Computed values

## AuCl6Cs2P (P4/mmm, No. 123)
optB86b-vdW results
remark: doubtful: the k-mesh, or the interpolation on it, may be too coarse
N(E) within ~0.2 eV of EF: 0.134 states/eV per atom

## CsLiO6Ta2 (Fm-3m, No. 225)
MACE-MPA-0+D3(BJ) (machine-learned potential) results
average volume per atom: 13.2 Å3/atom

## fcc Mo
DFT-PBE results
ρ: 9.953 g/cm^3
nearest-neighbor distance averaged over all atoms: 2.829 Å
unit-cell parameter a: 4.001 Å
minimum nearest-neighbour distance for Mo: 2.829 Å
lab value: Mo (bcc, Im-3m): density 10.2 g/cm³ (298 K)

## In2GaN3 (Cm)
PET-MAD-S 1.6 (machine-learned potential) results
average volume per atom: 14.1 Å3/atom

## GaIn3O6 (R-3, No. 148), R-3 order with 12% unlike pairs
r²SCAN+D3(BJ)-ATM results
enthalpy of formation: -1.89 eV per atom

## In2SiGeO7 (Cm), on the lattice of Y2SiGeO7
DFT (r2SCAN) results
remark: doubtful
harmonic mean of the directional hole effective masses: 2.810 m0

## Si7Sn (P-43m, No. 215)
HSE06@PBE results
calculated energy gap: 0.73 eV

## Al2N3Sc (P63mc, No. 186)
DFT-PBEsol results
unit-cell parameter a: 3.235 Å
cell parameter along the c axis: 15.42 Å
ρ: 3.349 g/cm^3
nearest-neighbor distance averaged over all atoms: 1.922 Å
smallest first-neighbour distance of scandium: 2.002 Å
first-shell Sc bond distance (max.): 2.143 Å

## Sr2TiRuO6 (P4/mmm), +0.75% biaxial strain in the (001) plane
DFT-PBE results
N(E) within ~0.2 eV of EF: 0.370 states/eV per atom
strain energy Es: 1.328 meV atom⁻¹
mean in-plane stress σ∥ (positive = tensile): 2.553 GPa

## As2MgO7Zn (C2, No. 5), C2 order with 33% unlike pairs
PBE+D4 results
remark: doubtful: it includes the strain energy of another functional's geometry
configurational energy relative to the ordered C2 structure containing 100% unlike pairs: 2.913 meV atom⁻¹

## F3In (R-3c, No. 167), started as R32
DFT-PBEsol results
ρ: 4.777 g/cm^3
nearest-neighbor distance averaged over all atoms: 2.079 Å
unit-cell parameter a: 5.340 Å
cell parameter along the c axis: 14.51 Å
minimum nearest-neighbour distance for In: 2.079 Å
lab value: density 4.39 g/cm³ (hexagonal, 298 K), a = 5.419, c = 14.43 Å (VF3 type)

## PbHfS3 (Pnma), -1% uniaxial strain along [010]
SevenNet-l3i5 (machine-learned potential) results
strain energy Es: 0.583 meV atom⁻¹
σ_uniaxial (tensile > 0): -0.755 GPa

## CGe3 (Cm, No. 8)
DFT-PBEsol results
N(E) within ~0.4 eV of EF: 0.162 states/eV per atom

## BrNNi2 (P3m1, No. 156)
PET-OMat-S (machine-learned potential) results
average volume per atom: 14.4 Å3/atom

## zinc-blende GaSb, +2.4% biaxial strain in the (110) plane
revPBE results
average volume per atom: 31.8 Å3/atom

## BaO6SrZr2 (P4/mmm, No. 123)
HSE06@PBE results
calculated direct gap Eg,dir: 5.172 eV

## Ca2Mn3O5 (Cmmm, No. 65)
DFT (r2SCAN) results
magnetic moment: 1.24 Bohr magnetons per atom

## BBi2In (R3m, No. 160)
DFT-PBE results
ρ: 8.057 g/cm^3
nearest-neighbor distance averaged over all atoms: 2.582 Å
unit-cell parameter a: 3.683 Å
cell parameter along the c axis: 28.62 Å
average distance from the Bi site to its first coordination shell: 2.348 Å

## Ga2InP3 (P3m1, No. 156)
DFT-PBEsol results
electron effective mass: 0.09 m0

## O3SnZn (R3c, No. 161)
DFT-PBE results
electron effective mass: 0.17 m0

## TaReSe4 (P-6m2)
DFT-PBEsol results
N(E) within ~0.2 eV of EF: 0.772 states/eV per atom

## GaHgTe2 (R-3m, No. 166)
revPBE+D3 results
remark: doubtful
N(E) within ~0.2 eV of EF: 0.217 states/eV per atom

## Se4SnV (P-3m1, No. 164)
WC results
remark: doubtful: it includes the strain energy of another functional's geometry
enthalpy of formation: -0.45 eV per atom

## Li2NbO6Ta (R3, No. 146)
DFT-PBE results
unit-cell parameter a: 5.189 Å
cell parameter along the c axis: 13.96 Å
ρ: 5.873 g/cm^3
nearest-neighbor distance averaged over all atoms: 1.940 Å
smallest first-neighbour distance of niobium: 1.901 Å
first-shell Nb bond distance (max.): 2.122 Å